Q: What does r²SCAN + harmonic transition-state theory give for I hopping between interstitial positions in tetragonal AlTiN2 in I41/amd (I replacing N at rest, the N atom expelled, fastest in-plane direction of (001), 1 bar HI + 1 bar H2, ideal dilute solution, no compound phase) (remark: not checked against measurements; the small cell strains the interstitial, raising its energy; the small cell strains the saddle, raising its energy; one saddle of the network is mostly a move of host atoms, with an assumed prefactor; a lower path may have been missed; reaching this path from the most stable site may cost more)?
A: The log10 P (permeability in atoms/m/s, T = 100 °C) is -236.9, the log10 P (permeability in atoms/m/s, T = 400 °C) is -124.2 and the log10 P (permeability in atoms/m/s, T = 800 °C) is -71.8.

Q: What does r²SCAN+rVV10 + harmonic transition-state theory on rescaled r²SCAN geometries and vibrations give for C hopping between interstitial positions in hexagonal Ti5Si3 (pentatitanium trisilicide) in P63/mcm (along [001], the fastest diffusion direction, p(CH4) = p(H2) = 1 bar, assuming a dilute solution and no compound formation) (remark: not checked against measurements; a lower path may have been missed; beyond the dilute limit, so only a formal value)?
A: The log10 P (permeability in atoms/m/s, T = 100 °C) is -4.2, the log10 P (permeability in atoms/m/s, T = 400 °C) is 9.8 and the log10 P (permeability in atoms/m/s, T = 800 °C) is 16.5.

Task: estimate the PBEsol + harmonic transition-state theory on rescaled r²SCAN geometries and vibrations result for Cl hopping between interstitial positions in hexagonal AlTa2C in P63/mmc (fastest diffusion direction, in the (001) plane, p(HCl) = p(H2) = 1 bar, assuming a dilute solution and no compound formation) (remark: not checked against measurements).
Answer: log10 P (permeability in atoms/m/s, T = 100 °C) -50.9, log10 P (permeability in atoms/m/s, T = 400 °C) -20.5 and log10 P (permeability in atoms/m/s, T = 800 °C) -6.4

Task: estimate the r²SCAN + harmonic transition-state theory result for He migration by the interstitial mechanism in CoSi in P213 (under 1 bar of He, as if the solution stayed dilute and no compound formed) (remark: not checked against measurements).
Answer: log10 P (permeability in atoms/m/s, T = 100 °C) -70.3, log10 P (permeability in atoms/m/s, T = 400 °C) -32.0 and log10 P (permeability in atoms/m/s, T = 800 °C) -14.2

Q: What does PBEsol + harmonic transition-state theory on rescaled r²SCAN geometries and vibrations give for O hopping between interstitial positions in cubic VC (vanadium carbide) in Fm-3m (resting configuration: O substitutes for C and expels it, in O2 gas at 1 bar, ideal dilute solution without compound formation) (remark: not checked against measurements; run without spin, though r2SCAN would give the crystal moments; a lower path may have been missed)?
A: The log10 P (permeability in atoms/m/s, T = 100 °C) is -36.6, the log10 P (permeability in atoms/m/s, T = 400 °C) is -12.0 and the log10 P (permeability in atoms/m/s, T = 800 °C) is -0.5.